| Crystal | Space group | Case | Functional | Remark | Result |
|---|---|---|---|---|---|
| La₃SbTe₂ | Immm | - | r2SCAN | - | ΔEf -1.8 eV per atom |
| InAl₄N₅ | Imm2 | -3% biaxial strain in the (001) plane | PBEsol | - | atomic volume 11 A^3/atom |
| Ga₄B₂As₃Sb₃ | P3m1 | +1.5% biaxial strain in the (0001) plane | PBEsol | - | lowest optical-branch frequency at the BZ center (negative for an imaginary mode) 31.81 cm-1 |
| NaSrZnBi | F-43m | - | rev-vdW-DF2 | doubtful: the gap is so narrow that the bands may be inverted | hole eff. mass (directional harmonic avg.) 0.246 m₀ |
| CsVSSe2 | P-1 | - | HSE06 | - | atomic volume 31 A^3/atom |
| Hf₄PtAg | P4/mmm | - | r2SCAN | - | ΔEf -0.4 eV per atom |
| Hg2CuTi-type Ti₂CoGa | - | - | r2SCAN | doubtful | D(E) averaged from about 0.2 eV below to about 0.2 eV above EF 0.633 states/eV per atom; average band velocity magnitude at EF 1.802 10⁵ m/s; spin polarization near EF 96.46 %; maximum atom-resolved spin moment 1.359 μB |
| V₂Co₃Ni | Cmmm | - | r2SCAN+rVV10 | - | atomic volume 11 A^3/atom |
| BaAgSO | Pmmm | - | HSEsol | - | theoretical E_gap 0.0 eV |
| SnSi₅ | I4̄m2 | at 1.5 GPa | HSE06 | - | theoretical E_gap 0.9 eV |
| RbKH₂Cl₄ | I422 | - | HSE06+BSE | - | index of refraction at 589 nm (excitons included) 1.768 |
| AlBAs2 | P-4m2 | - | PET-MAD-S 1.6 (machine-learned potential) | - | orientation-averaged phonon thermal conductivity at 300 K 93.98 W/(m·K); κL (⊥ c, 300 K) 95.32 W/(m·K); lattice thermal conductivity κL along c at 300 K 91.29 W/(m·K); mean κ_lat of the monoisotopic crystal at T = 300 K 95.27 W/(m·K) |